Computed values

| crystal | symmetry | system | theory | remark | result |
|---|---|---|---|---|---|
| parallel bilayer of MoSi2N4 in AbBcBbA AbBcBbA stacking | - | at 8 GPa vertical pressure, sites listed from the bottom up, capitals for anions | r²SCAN+rVV10 | not checked against measurements | energy (enthalpy) relative to AbBcBbA BcCaCcB stacking 216.98 meV per unit cell; perpendicular distance between facing atomic planes of neighbouring layers 2.997 angstrom |
| the reaction Si2H6* → SiH3SiH2* + H* on Si-terminated NbSi2(10-12) precovered with 3.9 N(CH3)2 per nm² | - | 1.53 nm² cell | r²SCAN+rVV10//rev-vdW-DF2 | the same calculation in rev-vdW-DF2 missed its lab check on clean surfaces' barriers; the layer rearranges into a higher form than its reference, and a lower one may exist | apparent activation barrier, referenced to the gas-phase reactant -0.39 eV; transition-state destabilization relative to the clean surface, both energies referenced to the gas (positive = less stable) 0.61 eV |
| gas-phase abstraction Ru(C2H5)Cp(CO)2 + O → Ru(CH3CH)Cp(CO)2 + OH | - | - | PBE0-D3(BJ) on a saddle from the learned potential OrbMol-v2 | not checked against measurements; DFT didn't confirm this saddle | transition-state electronic energy relative to the separated reactants, triplet path, step 2 of 2 -37.6 kJ mol⁻¹ |
| single Mo adatom at a B step (with a triangular microfacet) of fcc Co(111) | - | - | RPBE | the same calculation in r2SCAN+rVV10 missed its lab check on metal adatoms; the adatom is metastable, as it's lower once it enters or rearranges the surface; functionals disagree on its spin | adatom binding energy at the foot of the step, relative to the free atom (negative if bound) -3.925 eV |
| β-Ga2O3 | C2/m | Fe on Ga's site next to Zr on Ga's site, in its lowest form at each charge | DD-r²SCAN | not checked against measurements | relaxation volume ΔV_rel of the 0 charge state 13.2 Å³ |
| H-terminated Ge(111) (one H per surface Ge atom) | - | etch step Br2(g) → Br (on a further Ge) + Br (on a further Ge), with the surface's Ge-Ge and Ge-Ge parted, and Ge-H formed (the first reaction of Br2 near the Ge-Ge back bond of (*Ge)GeBr3), computational cell spanning 1.25 nm² in the surface plane | rev-vdW-DF2//r²SCAN+rVV10 | r2SCAN+rVV10 missed its lab check on barriers; a lower path may exist; another bond may react more easily | activation energy from the adsorbed state 0.60 eV; relative TS energy (separated reactants = 0) 0.12 eV; reverse barrier height 0.59 eV; largest energy rise from any state to a later one on the reaction profile (overall barrier) 0.60 eV |
| amorphous indium-zinc oxide (2:1 In:Zn) | - | O atom (bonded to 3 In and 1 Zn; 3.46 Å from the defect) at an O vacancy with one H 3.3 Å away (charge -1; as H on metal; the missing O was bonded to 3 In and 1 Zn; the metals nearest to the vacant site are In at 1.8 Å, In at 1.9 Å, In at 2.0 Å, In at 3.4 Å and In at 3.5 Å) | HSE06 on r²SCAN geometries | such values missed their lab check; a learned potential made the glass; metals trap two of the electrons, and in HSE06 such forms are almost never as stable as charge +1 | ¹⁷O NMR quadrupolar coupling parameter C_Q 2.41 MHz |
| WO₃ with an amorphous structure | - | reaction W-O + H2O → W-OH + H-O of one molecule with one W-O bond, one typical bond, r = 1.83 Å, θ(W–O–W) = 112°, nearest neighbors of attacked W: 6 O, of leaving O: 2 W | transition-state theory on r²SCAN+rVV10 | not checked against measurements; a learned potential made the glass; other bonds change too; its cells are open ones, with large voids; the search is unsure in glasses with a metal; includes the molecule's move from another atom, where it may react more easily; the attacked bond doesn't fully break; no tunnelling or back reaction | common logarithm of the rate constant in s⁻¹ at T = 400 °C, given a molecule neighboring the bond 1.3; common logarithm of the rate constant in s⁻¹ at T = 900 °C, given a molecule neighboring the bond 6.5 |
| CuAu-I ordered In₀.₅Ga₀.₅As | P4̄m2, No. 115 | interstitial H atom paired with a Sn-on-In substitution, In and Ga in alternate (001) planes (the real alloy is mostly random), charge 0, atom: Sn with 1 H at 1.83 Å and 4 As at 2.61 to 2.88 Å, part of the defect | r²SCAN ΔSCF | such values missed their lab check, which had only other elements; one k-point can split like atoms by about 0.3 eV | ΔEB(Sn 3d) relative to Sn_In (q = +1) -0.68 eV; initial-state term of ΔEB(Sn 3d) (reference: Sn on the In site, defect charge +1) -0.71 eV; final-state component of the Sn 3d CLS (vs. Sn_In with q = +1) 0.03 eV |
| alpha-GaN | - | N vacancy paired with a Ge-on-Ga substitution, charge +1, spin 1/2, about C3v symmetry, nucleus: Ga with 4 N at 1.94 to 1.97 Å, 3.23 Å from the atom with the most spin, mean of 3 alike | HSE06 hybrid DFT | the isotropic part lacks core polarization | gallium-69 contact hyperfine constant 33.9 MHz; axial hyperfine coupling constant b of ⁶⁹Ga (with A∥ = a + 2b) 3.68 MHz |
| amorphous indium-zinc oxide (1:3 In:Zn) | - | O atom (neighbours Zn at 1.96 Å (which has 4 O), Zn at 2.01 Å (4 O), Zn at 2.12 Å (5 O), In at 2.13 Å (5 O)), no defects, quench #7 | r²SCAN ΔSCF | not checked against measurements; a learned potential made the glass | EB(O 1s) − ⟨EB(O 1s, defect-free film)⟩ 0.47 eV |
| SiCl4 adsorbed on Si-terminated PtSi(011) (axes b < a < c) precovered with 3.8 CH3 per nm² | - | 1.58 nm² of surface per periodic cell | rev-vdW-DF2 | - | largest Cl-Si bond length inside the adsorbate 2.04 angstrom |
| amorphous indium-gallium oxide (1:2 In:Ga) | - | O atom (bonded to 2 In and 1 Ga; 3.83 Å from the defect) at an O vacancy holding one H (charge -1; as H on metal; the missing O was bonded to 2 In and 1 Ga; nearest metals In at 1.9 Å, In at 1.9 Å, Ga at 1.9 Å, In at 3.3 Å and Ga at 3.5 Å) | LAK on r²SCAN geometries | such values missed their lab check; a learned potential made the glass; metals trap two of the electrons, and in HSE06 such forms are almost never as stable as charge +1 | ¹⁷O NMR quadrupolar coupling parameter C_Q 3.43 MHz |
| amorphous indium-gallium oxide (2:1 In:Ga) | - | Ga atom (bonded to 5 O; 2.95 Å from the defect) at interstitial H (charge -1; as a hydroxyl; nearest metals In at 2.4 Å, In at 2.5 Å, In at 2.5 Å, In at 2.6 Å and Ga at 3.0 Å) | HSE06 on r²SCAN geometries | such values missed their lab check; a learned potential made the glass; metals trap two of the electrons, and in HSE06 such forms are almost never as stable as charge +1; includes a lasting rearrangement of the glass | ⁷¹Ga quadrupolar coupling constant C_Q 11.6 MHz |
| α-cristobalite SiO2(101) with 4.9 single silanols per nm² | - | reaction B-O-H* + InMe3 → B-O-InMe2* + CH4 (next cycle's ligand exchange; following O-H* + BCl3 → O-BCl2* + HCl and then O-BCl2* + H2O → O-BCl(OH)* + HCl and then O-BCl(OH)* + H2O → O-B(OH)2* + HCl; the grafted B is bonded to one O of the surface), 1.63 nm² cell | RPBE//r²SCAN+rVV10 | not checked against measurements | energy of adsorption of the unreacted species (exothermic taken as negative) 0.07 eV; net energy change from isolated reactants to isolated products at the most favorable site examined -1.13 eV |
| Sr/Hf co-substituted wurtzite GaN with cation-site fractions of 4.17% Sr and 4.17% Hf | - | cell relaxed to zero stress, single Ga₄₄Sr₂Hf₂N₄₈ SQS, all units switched together via the layered hexagonal phase | r²SCAN+rVV10 | not checked against measurements | polarisation switching barrier 430.0 meV per formula unit; ΔE between final and initial polarization states, E_final − E_initial, with dopants kept on their original sites 6.7 meV per formula unit; Ps along c (ΔP/2) 128.9 μC/cm2 |
| the first transition state in the aqueous oxidation of the Al-N bond of Al(OH)2(H2O)-NH2 (a cluster model of AlN) by Br2 | - | 3 further explicit waters, etchant at 1 mol/L, multistep oxidation; at this point: N-Br forms | B3LYP-D4/C-PCM | - | Al-N bond distance (bond to the leaving group) 1.836 angstrom; modulus of the imaginary frequency ωi 52 cm^-1 |
| Ni(111) with adsorbed W(CO)₆ and no other surface species or termination layer | - | molecular adsorption, coverage 1.20 nm⁻² | r²SCAN+rVV10 | at best metastable, as a reacted form is lower in r2SCAN+rVV10 | total Bader charge summed over the adsorbate atoms, net of nuclear charge -0.99 e; adsorbate-induced work-function shift, Δφ 0.21 eV; absolute value of the Hirshfeld magnetic moment on the adsorbate 0.11 μ_B |
| aqueous [Co(C10H12N2O8)(OH)]³⁻ | - | octahedral, quartet, ligand bound by 2 amine N and 3 carboxyl O; ligand, in any protonation state: ethylenediaminetetraacetate | B3LYP-D4/C-PCM with 12 explicit outer waters | - | average bond distance between Co and the carboxyl O of the ligand 2.158 angstrom; mean coordination bond length ⟨Co–N(amine)⟩ 2.216 angstrom; average Co–O(hydroxide) bond length 2.004 angstrom; number of H-bonds donated to outer-shell waters 0.00; number of H-bonds accepted by the solute from the outer waters 13 |
| amorphous gallium-zinc oxide (1:2 Ga:Zn) | - | Zn atom (bonded to 4 O; 3.46 Å from the defect) at an O vacancy (charge 0; the missing O was bonded to 1 Ga and 2 Zn; nearest metals Zn at 1.3 Å, Ga at 1.6 Å, Zn at 2.2 Å, Zn at 3.4 Å and Ga at 3.4 Å) | HSE06 on r²SCAN geometries | such values missed their lab check; a learned potential made the glass | C_Q(⁶⁷Zn) 23.5 MHz |
| perovskite BaZrO3 with 1 N for O and 1 F for O in 8 formula units | - | lowest arrangement found, stress-free, space group Pmm2 | r²SCAN+rVV10 | not checked against measurements; its symmetry isn't settled | mean barium–ligand distance 2.963 angstrom; shortest Ba–X bond (X = any bonded atom) 2.844 angstrom; Ba effective coordination number 11.8; maximum Ba displacement from the ideal position 0.04 angstrom; mean zirconium–ligand distance 2.100 angstrom; shortest Zr–X bond (X = any bonded atom) 1.982 angstrom |
| CaF₂ | Fm3̄m, No. 225 | V_Ca-mediated In_Ca diffusion, path: the lowest for long-range travel, charge -1 | HSE06 hybrid DFT | not checked against measurements | migration energy barrier 2.19 eV; migration volume (positive if pressure raises the barrier) 21.0 Å³; strain derivative of the migration barrier for biaxial strain in the (001) plane (tensile positive), minimum over orientations -204 meV/%; highest slope of migration energy vs. tensile biaxial strain in the (001) plane among hop orientations -102 meV/%; minimum strain derivative of the migration barrier over orientations, uniaxial stress along [110] (tensile strain positive) -84 meV/%; upper limit over orientations of the slope of hopping barrier versus tensile strain, uniaxial loading along [110] 31 meV/% |
| 1T-HfS₂ | - | Pb-on-Hf substitution, chemical potentials referenced to the elemental phases | HSE06 hybrid DFT | a lower state may be missing; a hybrid suits this metal reservoir poorly; not checked against measurements | formation energy in the 0 charge state with the Fermi level at the valence band maximum 6.03 eV |
| amorphous gallium-zinc oxide (5:1 Ga:Zn) | - | O atom (bonded to 3 Ga; 2.66 Å from the defect) at an O vacancy holding one H (charge +1; as H on metal; the missing O was bonded to 2 Ga and 1 Zn; nearest metals Ga at 1.8 Å, Ga at 2.2 Å, Zn at 2.4 Å, Ga at 2.9 Å and Ga at 3.1 Å) | r2SCAN meta-GGA | not checked against measurements; a learned potential made the glass; without the cell's charged background, about 0.2 eV higher per unit of positive charge; with the core hole its sign may differ | initial-state ΔBE(O 1s) vs. the O mean in the defect-free film 0.68 eV; O 1s BE shift (initial state only, same atom, defective minus pristine) -0.01 eV |
| InGaZnO₄ | P2/m, No. 10 | Sn-on-Ga substitution paired with a Li-on-Zn substitution, Ga and Zn ordered in rows, charge +1, spin 1/2, about C1 symmetry, nucleus: Ga with 5 O at 1.86 to 2.10 Å, 1.98 Å from the atom with the most spin | DD-PBE0 on HSE06 geometries | the isotropic part lacks core polarization | gallium-69 contact hyperfine constant -63.8 MHz; axial hyperfine coupling constant b of ⁶⁹Ga (with A∥ = a + 2b) -1.05 MHz |
| alpha-Al₂O₃ | - | Cr-on-Al substitution, charge +2, spin 1/2, about C1 symmetry, nucleus: O with 3 Al at 1.88 to 2.02 Å and 1 Cr at 1.96 Å, 1.96 Å from the atom with the most spin | PBEsol on HSE06 geometries | - | isotropic ¹⁷O hyperfine constant A_iso -1.18 MHz; anisotropic ¹⁷O hyperfine coupling constant b (A∥ = a + 2b) -4.47 MHz; ¹⁷O CQ 3.16 MHz; net unpaired spin inside the atomic Voronoi polyhedron 0.015 electrons |
| zinc blende GaP | F4̄3m, No. 216 | Te-on-P substitution, charge +1, atom: P with 4 Ga at 2.33 to 2.37 Å, 3.9 Å from the defect | r²SCAN ΔSCF | such values missed their lab check, which had only other elements; one k-point can split like atoms by about 0.3 eV | binding-energy shift of the P 2p photoemission peak from its position in the defect-free material 0.33 eV; initial-state contribution to the P 2p core-level shift relative to the perfect crystal 0.33 eV; screening contribution to the P 2p binding-energy shift with respect to the pristine crystal 0.00 eV |
| amorphous indium-zinc oxide (1:2 In:Zn) | - | O atom (bonded to 3 In and 1 Zn; 2.17 Å from the defect) at interstitial H (charge +1; as a hydroxyl; nearest metals Zn at 2.4 Å, Zn at 2.5 Å, In at 2.7 Å, In at 2.7 Å and Zn at 3.0 Å) | r2SCAN meta-GGA | not checked against measurements; a learned potential made the glass; without the cell's charged background, about 0.2 eV higher per unit of positive charge; with the core hole its sign may differ | initial-state ΔBE(O 1s) vs. the O mean in the defect-free film 0.27 eV; O 1s BE shift (initial state only, same atom, defective minus pristine) 0.03 eV |
| interstitial O₂ molecule in In₂O₃ (amorphous) | - | averaged over sites neighbouring voids | HSE06 hybrid DFT | a learned potential made the glass; not checked against measurements; it may sooner change its charge at most sites; a lower hop is often missed; one hop doesn't show how mobile it is; the sites that gave a value needn't be typical | lowest single-hop diffusion barrier for O₂ (q = 0) 1.45 eV |
| monoclinic HfO₂ | P2₁/c, No. 14 | interstitial Li atom paired with a Si-on-Hf substitution, charge 0, spin 1/2, about C1 symmetry, nucleus: O with 1 Si at 1.67 Å and 2 Hf at 2.14 to 2.15 Å, 1.67 Å from the atom with the most spin | DD-PBE0 on HSE06 geometries | this charge is never the stable one | isotropic ¹⁷O hyperfine constant A_iso -27.9 MHz; anisotropic ¹⁷O hyperfine coupling constant b (A∥ = a + 2b) -8.78 MHz; ¹⁷O CQ 2.72 MHz; net unpaired spin inside the atomic Voronoi polyhedron 0.049 electrons |
| isolated Zr atom on a suspended pristine InSe monolayer | - | - | r²SCAN+rVV10 | this method missed its lab check; a lower state that displaces an atom of the sheet isn't counted | E_bind at the most favourable binding site, free-atom reference, positive when bound 3.58 eV; energy at the most stable site relative to bulk Zr 2.38 eV |
| reaction Ru(dmbd)(CO)3* → Ru(CO)3* + dmbd* on Ru(0001) precovered with 10.1 H per nm² | - | 1.59 nm² cell, dmbd: 2,3-dimethylbutadiene | harmonic transition-state theory on rev-vdW-DF2 | this method missed its lab check on clean surfaces' barriers; a ligand is bound by another atom than usual; the search may have missed a lower arrangement of the layer; a lower path may have been missed; only an estimate, as no saddle converged; may be too fast, as any rise to the separated fragments isn't counted | log10 of the rate constant of the forward reaction in s⁻¹ at 200 °C 4.3; log10 of the rate constant of the forward reaction in s⁻¹ at 300 °C 6.1; log10 of the rate constant of the forward reaction in s⁻¹ at 400 °C 7.4 |